the (112) tetragonal Ga₂Ag₄Na surface [I4/mmm] was studied in r²SCAN, where its work function equals 3.44 eV.
Within r²SCAN, trigonal In₂Nb₃TaC₂ [P3m1] is found to have a shear modulus of 106 GPa and an elastic modulus (E) of 264 GPa.
Within r²SCAN, monoclinic BiSr₂TlO₆ [C2/m] is found to have a cell volume per atom of 14.9 Å3/atom.
Within r2SCAN+rVV10, KLaTe2 [R-3m] is found to have a magnetic moment of 0.00 μB/atom.
Within r²SCAN, orthorhombic Sr₂Ge is found to have a density ρ of 4.07 g/cc, an energy above the convex hull of competing phases of -59 meV/atom and an E_coh of 3.14 eV per atom.
the (113) tetragonal Al₅RhPa surface [P4/mmm] was studied in r²SCAN, where its work function equals 3.92 eV.
Within HSE06, monoclinic AlBaBO₄ [Cm] is found to have a calculated band gap of 6.07 eV.
Within strained cells' levels (r2SCAN, without spin-orbit coupling), tetragonal ZnMgS₂ [P-4m2] is found to have a conduction-band deformation potential of 4.4 eV.
Within r2SCAN, from the optical spectrum, cubic Sn₄Ni₄Ca₃ [I-43m] is found to have a Drude plasma frequency of 2.70 eV.
Within r²SCAN, monoclinic Gd₂SiO₅ [P2₁/c] is found to have a formation enthalpy of -3.57 eV per atom.
trigonal Hf₂YN₃ [P-3m1] was studied in Eliashberg theory (on r2SCAN's linear response, with PBEsol's spin-orbit correction), where its Sommerfeld coefficient γ (r2SCAN, SOC-corrected where applicable) equals 5.65 mJ/(mol K²), its superconducting transition temperature from anisotropic Eliashberg theory in r2SCAN, including any correction for spin-orbit coupling equals 4.9 K, its λ equals 0.60, its Tc (iso. Eliashberg, r2SCAN, incl. any SOC correction) equals 4.7 K, its relative spread of the superconducting gap over the Fermi surface (r2SCAN, with any SOC correction) equals 42 % and its London magnetic penetration depth of the defect-free crystal (r2SCAN plus any SOC correction) equals 37 nm.
the (111) cubic Mo₃V surface [Fm-3m] was studied in r²SCAN, where its surface energy equals 3.38 J m⁻².
Within r²SCAN, rhombohedral W₂Ta₅ [R-3m] is found to have a formation enthalpy of -0.07 eV per atom.
Within Boltzmann equation in r2SCAN, monoclinic VLiO₃ [P2₁/c] is found to have a relative coherence contribution to the lattice thermal conductivity at room temperature (BTE, r2SCAN) of 42.26 %, a lattice thermal conductivity anisotropy ratio κ_max/κ_min at room temperature (BTE, r2SCAN) of 1.97, a smallest eigenvalue of the κL tensor at room temperature (r2SCAN-BTE) of 1.17 W/m-K, an average relative linewidth ⟨Γ/ω⟩ at room temperature from the r2SCAN phonon Boltzmann equation of 7.57 % and a κl,avg at room temperature (r²SCAN) of 1.62 W/m-K.
cubic AuRhTa₆ [Pm-3] was studied in r2SCAN, for the best-conducting or the mean polarisation (remark: above a zero of ε1 at 0.73 eV that is too damped to count), where its lowest plasmon excitation energy (polarization-averaged or polarized along the best-conducting direction) equals 18.41 eV.
Within DD-r2SCANH with spin-orbit coupling, orthorhombic SnInAgS₄ [Imma] is found to have a calculated band gap of 1.64 eV.
VLuO₃ perovskite was studied in r2SCAN+U, where its density ρ equals 8.31 g/cc and its energy above the convex hull of competing phases equals -21 meV/atom.
Within r²SCAN, orthorhombic Pt₃La₂P [Fmmm] is found to have a density ρ of 11.20 g/cc, an energy above the convex hull of competing phases of 27 meV/atom, an E_coh of 6.05 eV per atom and a density of states at the Fermi energy of 0.39 per eV per atom.
Within r2SCAN+rVV10, trigonal AlPbIO₆ [P312] is found to have a density ρ of 6.34 g/cc, an energy above the convex hull of competing phases of -35 meV/atom and an E_coh of 4.30 eV per atom.
Within r2SCAN+rVV10, the (001) surface of AgZn2AlSe4 [I-42m] is found to have a surface energy of 0.59 J m⁻².
tetragonal ZnNi₄La₂Si₃ [P4mm] was studied in r²SCAN, where its formation enthalpy equals -0.65 eV per atom.
Within r²SCAN, rhombohedral In₁₀CaO₁₆ [R3m] is found to have a cell volume per atom of 14.1 Å3/atom.
Within r²SCAN, Nd2Pd3Pb5 [Cmc21] is found to have a cell volume per atom of 24.5 Å3/atom.
Within G0W0@r2SCAN, Sc4ON3 [Cmmm] is found to have a G0W0 electron lifetime at 2 eV of 4.5 fs, a single-shot GW inelastic MFP of excited electrons at 2 eV of 2.55 nm, a single-shot GW inelastic MFP of excited electrons at 5 eV of 0.7 nm, a G0W0 hole lifetime at 2 eV of 28.1 fs and a G0W0 hole inelastic mean free path at 2 eV of 11.3 nm.